Calculated properties

When a perovskite SrTiO₃/CaHfO₃ (001) superlattice (1 and 1 cation planes in turn, stress-free, space group Pc, pseudocubic axes a ≤ b) is calculated with DFT (LDA) (remark: the same calculation in PBEsol on the r2SCAN+rVV10 structure missed its lab check), the optical dielectric constant along the a axis is 5.12, the optical dielectric constant along the b axis is 5.12 and the high-frequency dielectric constant along c is 5.14.
We ran DFT (LDA) on perovskite GdAlO3 (stress-free, space group Pnma, pseudocubic axes a ≤ b ≤ c) (remark: the same calculation in PBEsol on the r2SCAN+rVV10 structure missed its lab check) and found that its optical dielectric constant along the a axis is 4.18, its optical dielectric constant along the b axis is 4.32 and its high-frequency dielectric constant along c is 4.32.
When TiO₂ (anatase, 8 f.u.) with 2 of the Ti sites occupied by Pb and 2 of the O sites vacant (lowest arrangement found, stress-free, space group P-1, the ideal anatase cell's axes a ≤ b) is calculated with DFT-PBEsol (remark: the same calculation in PBEsol on the r2SCAN+rVV10 structure missed its lab check; the anatase cell is probably only metastable), the optical dielectric constant along the a axis is 5.31, the optical dielectric constant along the b axis is 4.92 and the high-frequency dielectric constant along c is 5.53.
We ran PBEsol on r2SCAN+rVV10 geometries on Zr-substituted anatase TiO₂ (1 Zr on Ti sites per 8 formula units) ((101) film at 0% biaxial strain, space group P-42m, the ideal anatase cell's axes) (remark: this method missed its lab check) and found that its optical dielectric constant along the a axis is 6.56, its optical dielectric constant along the b axis is 6.56 and its high-frequency dielectric constant along c is 5.95.